At the hybrid DFT (HSE06) level, Ba3GeO5 (space group P-43m, cubic) shows a volume of 19.1 Å³ per atom.